Simulation summary

At the PET-OMat-S (machine-learned potential) level, MnCo₃ (Pm3̄m) shows a Hill shear modulus of 144.2 GPa, a Young's modulus (Voigt–Reuss–Hill average) of 302.2 GPa, an elastic modulus C11 of 224.4 GPa, an elastic modulus C12 of 54.95 GPa, an elastic modulus C44 of 205.8 GPa and a Voigt-Reuss-Hill Poisson ratio ν_VRH of 0.048.

According to SevenNet-0 (machine-learned potential), CoRhAl (Pmmm) has a Hill shear modulus of 34.47 GPa, a Young's modulus (Voigt–Reuss–Hill average) of 95.36 GPa, a Voigt-Reuss-Hill Poisson ratio ν_VRH of 0.383, a polycrystalline P-wave velocity of 5.298 km s⁻¹, a shear sound speed (polycrystalline) of 2.307 km s⁻¹ and a Debye temperature from elastic constants of 307.0 K.

According to PBE, Ruddlesden-Popper strontium orthostannate (I4/mmm) (at 4 GPa) has a Hill shear modulus of 68.32 GPa, a Young's modulus (Voigt–Reuss–Hill average) of 174.2 GPa, an elastic modulus C11 of 235.2 GPa, an elastic modulus C12 of 52.14 GPa and an elastic modulus C13 of 84.25 GPa.

According to MACE-MPA-0 (machine-learned potential), AlIn₂GaO₆ (R3) has a Hill shear modulus of 81.32 GPa, a Young's modulus (Voigt–Reuss–Hill average) of 210.1 GPa, an elastic modulus C11 of 320.3 GPa, an elastic modulus C12 of 146.1 GPa, an elastic modulus C13 of 91.98 GPa and an elastic modulus C33 of 241.4 GPa.